DFT results

HSE06 gives Pb at the Sb position in Pt₄Pd₃Sb [C2/m] (sublattice concentration 1/4) (remark: doubtful: the k-mesh, or the interpolation on it, may be too coarse) an electronic DOS in a window of about ±0.4 eV centered on the Fermi energy of 0.698 states/eV per atom.

SevenNet-0 (machine-learned potential) predicts that LaCuO₃ [Pbcm] has a G_VRH of 41.90 GPa, an isotropic Young's modulus in the Voigt–Reuss–Hill (VRH) scheme of 111.4 GPa, a νH of 0.329, a longitudinal wave speed cL in a polycrystal of 5.291 km s⁻¹, a transverse wave speed cT in a polycrystalline solid of 2.669 km s⁻¹ and an elastic Debye temperature θD of 368.4 K.

r2SCAN predicts that a (101̄0)-oriented surface of VFeSb [P6₃/mmc] (11.3 Å thick layer) has a vacuum work function of 4.36 eV.

HSE06 predicts that a (110)-oriented surface of orthorhombic Co₂Si (4.4 Å thick layer) (remark: doubtful: it includes the strain energy of another functional's geometry) has a γ_surf of 1.57 J/m^2.